Computed values

Task: estimate the HSE12s result for Sc3Zr3MnAs2 (space group P31m).
Answer: density of states within about 0.4 eV of the Fermi energy 0.941 states/eV per atom

Task: estimate the DFT (LDA) result for Ca2In8Ga (space group Cmmm, No. 65).
Answer: density of states within about 0.4 eV of the Fermi energy 0.467 states/eV per atom

Q: What does SOGGA11 give for a nickel-for-aluminum substitution (Ni_Al) (site 1 of 3) in Ca2Pt3CuAl4 (space group C222, No. 21) (1 out of 12)?
A: The density of states within about 0.4 eV of the Fermi energy is 0.491 states/eV per atom.

Q: What does DFT (PBEsol) give for Ag3Cu3Pt (space group Cmcm, No. 63) (remark: doubtful)?
A: The density of states within about 0.4 eV of the Fermi energy is 0.297 states/eV per atom.